* Ti diffusion along the coincidence interface of Cu(111) with bcc Ta(110), matched at 14:10 surface cells, rotated by 10.2°, Ta strained by 3.1% and -2.7%: DFT-PBEsol (remark: the same calculation in r2SCAN missed its lab check; an idealized interface) segregation energy from the energetically most favorable site in bulk copper (negative if exothermic) -0.30 eV
* Bi diffusion along the Cu(111)/Ti-terminated TiN(111) coincidence interface, 4:3 coincidence cell, rotation angle 30°, TiN strained by -2.4% and -2.4%: DFT-PBEsol (remark: the same calculation in r2SCAN missed its lab check; an idealized interface) segregation energy from the energetically most favorable site in bulk copper (negative if exothermic) -0.43 eV
* boron diffusion along the CSL heterointerface of Cu(111) and Ta-terminated TaN(0001) in the WC structure, 4:3 coincidence cell, rotation angle 30°, TaN strained by -0.6% and -0.6%: RPBE (remark: the same calculation in r2SCAN missed its lab check; an idealized interface) segregation energy from the energetically most favorable site in bulk copper (negative if exothermic) -1.43 eV